Simulation summary

Ag2PbTe4Zn (I-42m), under 1 GPa by DFT (r2SCAN) => lowest ω_opt(Γ) (< 0 if imaginary) 29.44 cm-1
In2NaSbTe2 (I-4m2) by PET-OMAD-S (machine-learned potential) => V/N 36.9 Å3/atom
Al2MoPt (P4/mmm) by PET-MAD-S 1.6 (machine-learned potential) (remark: doubtful: it relaxed to a cell whose proportions differ from the given one's by over 8%) => Hill shear modulus 74.32 GPa, E_VRH 196.2 GPa, elastic tensor component C11 254.3 GPa, elastic tensor component C12 182.9 GPa, elastic tensor component C13 140.6 GPa, elastic tensor component C33 216.7 GPa
BaP (Immm) by DFT (r2SCAN) => lowest ω_opt(Γ) (< 0 if imaginary) 87.30 cm-1, average κ_L at 300 K 4.457 W m⁻¹ K⁻¹, κ_l,avg (300 K, no isotope scattering) 4.469 W m⁻¹ K⁻¹